According to PBE, rutile VO2(001) surface (5.7 Å film) has a surface energy of 0.97 J/m².

At the PBE level, 4H-SiC(10-10) surface (5.4 Å film, hydrogen-capped) shows an electron affinity χ of 1.94 eV.

At the WC level, K2Na2PCl (Pmn21, #31) shows an average volume per atom of 28.1 Å3/atom.

According to PBEsol, Na3PN2O6 (Imm2, #44) has a G_Hill of 10.43 GPa, a Young's modulus (Voigt–Reuss–Hill average) of 27.50 GPa, a Γ-point frequency of the computational cell's topmost phonon branch of 1321 cm-1, an energy relative to the composition-weighted average of NaNO2 and NaPO2 in their Imm2 forms of 7.039 meV atom⁻¹, a Hill-averaged Poisson ratio of 0.319 and a longitudinal acoustic velocity (polycrystalline average) of 4.227 km s⁻¹.

According to PBE0@PBE, a nanosheet of 3R-MoS2 (R3m, #160) (5 layers) has a calculated E_g^dir of 2.639 eV.

According to SCAN, CsGeBr2Cl (Cm, #8) (remark: doubtful: it includes the strain energy of another functional's geometry) has an energy relative to the composition-weighted average of CsGeCl3 and CsGeBr3 in their R3m forms of 1.825 meV atom⁻¹.

At the PBEsol level, a neutral vacant magnesium site in MgLa6Al intermetallic (P4/mmm, #123) (32-atom cell) shows an average outward relaxation of the first-neighbor shell around the defect of -0.021 Å and a maximum displacement of a host atom from its unrelaxed position of 0.096 Å.

At the BLYP level, the (001) surface of Li2Pt3B (P4332) (5.1 Å film) shows a vacuum work function of 3.93 eV.

According to revPBE, arsenic on the sulfur site (site 1 of 3) in zinc sulfide ZnS (R3m, #160) (1 in 12) (remark: doubtful: the moment doesn't fit the electron count, so bands are partly filled on this k-mesh) has a net spin magnetisation per cell of 0.556 Bohr magnetons and a max. atomic spin moment m_s of 0.120 Bohr magnetons.

According to MACE-MPA-0 (machine-learned potential), the (110) surface of FeCoNi2 (Pmmm) (6.0 Å film) has a surface energy of 2.06 J/m².

At the r2SCAN+D3(BJ) level, a neutral P vacancy (site 1 of 6) in InGaP2 (P3m1) (36-atom cell) (remark: doubtful) shows a net spin magnetisation per cell of 0.391 Bohr magnetons and a max. atomic spin moment m_s of 0.046 Bohr magnetons.

At the r2SCAN level, a neutral B interstitial in rock-salt ZrN (Fm-3m) (32-atom cell) shows a N(E) within ~0.4 eV of E_F of 0.279 states/eV per atom.

According to MACE-MPA-0 (machine-learned potential), a neutral Ti interstitial in hexagonal BaTiO3 (P63/mmc) (30-atom cell, from the pure elements) has a formation energy E_f of 2.88 eV.

At the PBEsol level, lead on the gallium site in scandium indium gallium oxide ScIn2GaO6 (R3, #146) (1 in 4) shows a max. atomic spin moment m_s of 0.183 Bohr magnetons.

At the WC level, the (100) surface plane of tantalum rhenium silicide TaReSi4 (C2/m, #12) (11.9 Å film) shows a vacuum work function of 5.01 eV.

At the r2SCAN+D3(BJ) level, a sheet of CdCl2 (P-4m2) (3 layers) (remark: doubtful: the cell may not be fully relaxed) shows a calculated E_gap of 3.79 eV. Measurements on bulk CdCl2 (phase not stated) find a band gap of 6.7 eV (35 K, approximate, onset of interband transition above exciton peak, reflectance).